We ran r²SCAN on LuMo/amorphous ZrO2 (remark: a learned potential made the glass) and found that its workfunction of the detached gate metal is 3.17 eV and its work of separation W_sep without relaxation is 3.96 J m-2. We ran r²SCAN on AlLa/amorphous HfO2 (remark: a learned potential made the glass) and found that its workfunction of the detached gate metal is 2.65 eV and its work of separation W_sep without relaxation is 2.73 J m-2. We ran r²SCAN on AuSr/amorphous HfO2 (remark: a learned potential made the glass) and found that its workfunction of the detached gate metal is 2.58 eV and its work of separation W_sep without relaxation is 2.08 J m-2. When Fe3Al/amorphous HfO2 is calculated with r²SCAN (remark: a learned potential made the glass), the workfunction of the detached gate metal is 4.21 eV and the work of separation W_sep without relaxation is 2.40 J m-2. When Sb3Ru/amorphous ZrO2 is calculated with r²SCAN (remark: a learned potential made the glass), the workfunction of the detached gate metal is 4.51 eV and the work of separation W_sep without relaxation is 0.249 J m-2. When Ta3Si/amorphous Al2O3 is calculated with r²SCAN (remark: a learned potential made the glass), the workfunction of the detached gate metal is 3.96 eV and the work of separation W_sep without relaxation is 1.92 J m-2. We ran r²SCAN on Tc3Si/amorphous Al2O3 (remark: a learned potential made the glass) and found that its workfunction of the detached gate metal is 4.25 eV and its work of separation W_sep without relaxation is 1.55 J m-2. We ran r²SCAN on LuW/amorphous HfO2 (remark: a learned potential made the glass) and found that its workfunction of the detached gate metal is 3.04 eV and its work of separation W_sep without relaxation is 3.55 J m-2. We ran r²SCAN on Al3Zn/amorphous HfO2 (remark: a learned potential made the glass) and found that its workfunction of the detached gate metal is 4.17 eV and its work of separation W_sep without relaxation is 1.99 J m-2. When Cd on amorphous ZrO2 is calculated with r²SCAN (remark: a learned potential made the glass), the workfunction of the detached gate metal is 3.86 eV and the work of separation W_sep without relaxation is 0.419 J m-2. When BiTi/amorphous ZrO2 is calculated with r²SCAN (remark: a learned potential made the glass), the workfunction of the detached gate metal is 3.77 eV and the work of separation W_sep without relaxation is 1.22 J m-2. We ran r²SCAN on RuSc/amorphous HfO2 (remark: a learned potential made the glass) and found that its workfunction of the detached gate metal is 3.13 eV and its work of separation W_sep without relaxation is 3.68 J m-2. We ran r²SCAN on W3Cr on amorphous ZrO2 (remark: a learned potential made the glass) and found that its workfunction of the detached gate metal is 4.27 eV and its work of separation W_sep without relaxation is 3.16 J m-2. When Ti3Si on amorphous HfO2 is calculated with r²SCAN (remark: a learned potential made the glass), the workfunction of the detached gate metal is 3.48 eV and the work of separation W_sep without relaxation is 3.65 J m-2. We ran r²SCAN on Ti3Mn/amorphous ZrO2 (remark: a learned potential made the glass) and found that its workfunction of the detached gate metal is 3.62 eV and its work of separation W_sep without relaxation is 4.35 J m-2. When Hf/amorphous ZrO2 is calculated with r²SCAN (remark: a learned potential made the glass), the workfunction of the detached gate metal is 3.54 eV and the work of separation W_sep without relaxation is 4.61 J m-2. When W3Mo on amorphous ZrO2 is calculated with r²SCAN (remark: a learned potential made the glass), the workfunction of the detached gate metal is 4.22 eV and the work of separation W_sep without relaxation is 3.15 J m-2. When ZrSi on amorphous ZrO2 is calculated with r²SCAN (remark: a learned potential made the glass), the workfunction of the detached gate metal is 3.46 eV and the work of separation W_sep without relaxation is 2.58 J m-2. When Sn3Ta/amorphous HfO2 is calculated with r²SCAN (remark: a learned potential made the glass), the workfunction of the detached gate metal is 4.31 eV and the work of separation W_sep without relaxation is 0.597 J m-2. We ran r²SCAN on Pt3Ba/amorphous Al2O3 (remark: a learned potential made the glass) and found that its workfunction of the detached gate metal is 2.00 eV and its work of separation W_sep without relaxation is 1.23 J m-2. When MoTi on amorphous HfO2 is calculated with r²SCAN (remark: a learned potential made the glass), the workfunction of the detached gate metal is 3.71 eV and the work of separation W_sep without relaxation is 3.56 J m-2. We ran r²SCAN on Pt3Cu/amorphous ZrO2 (remark: a learned potential made the glass) and found that its workfunction of the detached gate metal is 5.02 eV and its work of separation W_sep without relaxation is 1.63 J m-2. When Be3Ta/amorphous HfO2 is calculated with r²SCAN (remark: a learned potential made the glass), the workfunction of the detached gate metal is 4.09 eV and the work of separation W_sep without relaxation is 3.33 J m-2. When Hf3In on amorphous Al2O3 is calculated with r²SCAN (remark: a learned potential made the glass), the workfunction of the detached gate metal is 3.62 eV and the work of separation W_sep without relaxation is 2.37 J m-2.